First-principles data

organosilicate glass (SiCOH) with one methyl group to three Si (modelled as Si30C10O55H30), one He atom, at one cell's bottleneck, in a ring of 11 Si and 11 O atoms, centred 1.78 Å from the nearest atom of the undisturbed glass, closest contact He to H 2.09 Å, at the transition state by r²SCAN+rVV10 (remark: the glass is a bond-switching model) → Bader charge of He -0.02 e, largest displacement of an atom of the glass 0.36 Å, strain energy of the glass 0.06 eV